DFT results

Calculations on Ba3Er2P4S16 (space group Pbcn) with HSEsol yield a heat of formation of -1.4 eV atom⁻¹.
With DFT-PBE, we obtain for HoB2 (space group P6/mmm) a heat of formation of -0.6 eV atom⁻¹.
Calculations on NaCl-type YbSe with r²SCAN0 yield a heat of formation of -2.4 eV atom⁻¹. Experimentally, YbSe (Fm-3m) has a formation enthalpy of -443.9 kJ/mol (298 K, mean of second and third law, EuSe thermal functions used, Knudsen weight loss).
Calculations on chalcopyrite ZnSnAs$_{2}$ with DFT-HSE06 yield a heat of formation of -0.3 eV atom⁻¹. As measured, it has a formation enthalpy of -58.6 kJ/mol.